DFT results

Within DFT-PBE, cubic PbTiO3 (lead titanate) (space group Pm-3m) (lattice fixed to that of PbZrO3) is found to have a bulk modulus B of 76 GPa. As measured, unstrained PbTiO3 (tetragonal perovskite, P4mm) has a bulk modulus of 82.4 GPa (Birch-Murnaghan fit, K0' assumed 4.0, X-ray diffraction compression).

Sr2ZrSnS6 (space group P-3m1) was studied in SevenNet-0 (machine-learned potential), where its ΔEf equals -1.3 eV per atom.